Task: estimate the r²SCAN+SOC result for hexagonal SrPt3Si2 (No. 194) (remark: doubtful: it includes the strain energy of another functional's geometry).
Answer: heat of formation -0.85 eV atom⁻¹

Q: What does r²SCAN give for monoclinic Ru6Al4SiGe (No. 12)?
A: The heat of formation is -0.69 eV atom⁻¹.

Q: What does r²SCAN give for tetragonal MgPtIn4 (No. 140) (remark: doubtful: it includes the strain energy of another functional's geometry)?
A: The heat of formation is -0.36 eV atom⁻¹.

Task: estimate the HSE result for eta-Ti3N2 (remark: doubtful: it includes the strain energy of another functional's geometry).
Answer: heat of formation -1.61 eV atom⁻¹

Task: estimate the r²SCAN result for orthorhombic Co2Ni3As2 (No. 72).
Answer: heat of formation -0.10 eV atom⁻¹

Q: What does r²SCAN give for triclinic Ba2MnCrP4O14 (No. 1)?
A: The heat of formation is -2.73 eV atom⁻¹.

Q: What does GGA-PBEsol give for triclinic MgZn3Ge2Si2O12 (No. 1)?
A: The heat of formation is -2.12 eV atom⁻¹.

Q: What does r²SCAN give for monoclinic Hf2Ta3VC6 (No. 12)?
A: The heat of formation is -0.84 eV atom⁻¹.

Q: What does vdW-DF2 give for tetragonal CrMn2Ga (No. 123) (remark: doubtful: it includes the strain energy of another functional's geometry)?
A: The heat of formation is 0.14 eV atom⁻¹.

Q: What does LDA give for monoclinic LuScCl4Br2 (No. 5)?
A: The heat of formation is -2.31 eV atom⁻¹.

Q: What does r²SCAN+SOC give for Nb5Mo4 (P-3m1) (remark: doubtful: it includes the strain energy of another functional's geometry)?
A: The heat of formation is -0.13 eV atom⁻¹.

Task: estimate the optPBE-vdW result for monoclinic Cu8TiPt2 (No. 8) (remark: doubtful: it includes the strain energy of another functional's geometry).
Answer: heat of formation -0.13 eV atom⁻¹